Calculated properties

With r²SCAN+rVV10, we obtain for rutile TiO2 with 4 Al for Ti and 2 O vacancies in 12 formula units (lowest arrangement found, stress-free, space group Pmma, the ideal rutile cell's axes a ≤ b) (remark: this method missed its lab check; undoped rutile TiO2 comes out much too soft) a wavenumber of the soft transverse optical phonon polarised along a of 136 cm⁻¹, a soft-mode frequency along the b axis of 136 cm⁻¹, a frequency of the soft mode polarized along c of 177 cm⁻¹, an a-axis soft-mode contribution normalized to the a-axis ionic dielectric constant of 0.11, a Δε_soft/ε_ion along b of 0.11 and a c-axis soft-mode contribution normalized to the c-axis ionic dielectric constant of 0.39.

Calculations on a surface O atom (bonded to Al, and to Ti of the adsorbate; 0.4 Å above the adsorbate-free surface's top heavy atom) beside intact adsorbed TiCl4 on non-crystalline Al2O3 carrying 7.2 fluorine atoms per nm² of surface (coverage 0.90 per nm²) with r²SCAN on r²SCAN+rVV10 geometries (remark: one small patch, and a learned potential made the glass; the surface is metastable, as it has a lower form; partly dissociated, with a bond stretched by over 18%; a bond of the surface opens) yield a ground-state QTAIM charge of O of -1.23 e and a q_Bader(O) with the core hole (hole charge included) of -0.76 e.